First-principles data

formula & case & theory & remark & EA [eV] \\
\hline
GeSb2S4 & two-dimensional structure, -0.5% biaxial strain in its plane & PBE0@PBE & doubtful & 4.38 \\
GaAsP2 & sheet, +1.5% uniaxial strain along a shortest lattice vector, other dimensions held & DFT (PBEsol) & doubtful & 5.24 \\
calcium zinc chloride CaZnCl4 & two-dimensional structure, on the lattice of CaCdCl4 & r2SCAN+D3(BJ) & - & 3.62 \\
cadmium zinc chloride Cd2ZnCl6 & two-dimensional structure, +2.4% biaxial strain in its plane & PBE+D3 & - & 4.13 \\
MoPtSe2Te2 & two-dimensional structure & DFT-LDA & doubtful: this method may have relaxed the cell to another structure than the given one & 5.01 \\
zirconium tin sulfide ZrSn3S8 & two-dimensional structure, +1.5% uniaxial strain in its plane, at right angles to a shortest lattice vector & PBE0@PBE & - & 5.34 \\
WSSe & two-dimensional structure, -1.2% biaxial strain in its plane & WC & doubtful & 4.02 \\
Mg2H2O3 & sheet, +3% biaxial strain in its plane & HSE06@PBE & - & 0.93 \\
gold(I) bromide & two-dimensional structure, +6% uniaxial strain in its plane, at right angles to a shortest lattice vector & HSEsol & - & 3.03 \\
InSe & sheet & MS2 & - & 4.14 \\
ScAsSe2Te & sheet & HSE06 hybrid DFT & doubtful & 4.24 \\
ordered Sn0.75Ge0.25S0.25Se1.75 & two-dimensional structure, +2% biaxial strain in its plane & DFT (PBEsol) & doubtful & 5.56 \\
bismuth sulfide & two-dimensional structure & DFT (PBE) & - & 5.37 \\
Sn3Se5S & two-dimensional structure, +1% biaxial strain in its plane & DFT (PBEsol) & doubtful & 5.27 \\
Hf4P2TeSe3Cl2 & two-dimensional structure & HSE06@PBE & doubtful: the step to a band edge, which was taken from another method's bands, may not hold here & 4.72 \\
ordered WS1.5Se0.5 & two-dimensional structure, +4% biaxial strain in its plane & MS2 & doubtful & 4.75 \\